Computed values

cubic ordered K0.5Na0.5MgF3 (space group Fm-3m); r2SCAN+rVV10; shear modulus 52 GPa; Young's modulus 129 GPa
full-Heusler TiFe2Ge; HSE06; computed band gap 1.77 eV